Calculated properties

PBEsol on rescaled r2SCAN geometries (VASP) gives substitutional Sc on the Al site at the (111) intrinsic stacking fault in AlN (aluminum nitride) (F4̄3m, cubic) (charge 0) (remark: not checked against measurements) a segregation energy at the site closest to the fault plane (negative = bound) of -0.050 eV and a ΔE_seg (most favorable site near the fault, negative = segregation favored) of -0.083 eV. RPBE on r2SCAN geometries gives a vacancy on the Os site at the (0001) I_2 SF in Os (osmium) (P6₃/mmc, hexagonal) (remark: not checked against measurements; the reference site may not be converged) a segregation energy at the site closest to the fault plane (negative = bound) of -0.302 eV.